Compound	Space group	Case	Theory	Remark	Result
tetragonal Zn<sub>2</sub>Ni<sub>4</sub>TiGe	#123	ordered P4/mmm structure with 67% unlike-atom pairs	r2SCAN meta-GGA	-	length of lattice vector a 4.243 Å; c-axis length 5.376 Å; ρ<sub>calc</sub> 8.340 g/cm^3; average nearest-neighbor distance ⟨d<sub>NN</sub>⟩ 2.504 Å
tetragonal Hf<sub>2</sub>Ba<sub>3</sub>S<sub>7</sub>	#139	-	LAK	doubtful: it includes the strain energy of another functional's geometry	enthalpy of formation -2.2 eV per atom
trigonal Zn<sub>6</sub>STe<sub>5</sub>	#156	-	Stillinger-Weber (force field)	-	single-crystal elastic constant C44 22.46 GPa; Poisson's ratio ν<sub>H</sub> in the Hill approximation 0.329; aggregate compressional wave velocity V<sub>P</sub> 4.258 km/s; transverse elastic wave velocity in the polycrystal 2.150 km/s; Debye temperature from elastic constants 239.8 K
trigonal Au<sub>2</sub>Mg<sub>2</sub>AsSb	#156	-	TM	-	electronic density of states near the Fermi level (within about 0.2 eV) 0.219 states/eV per atom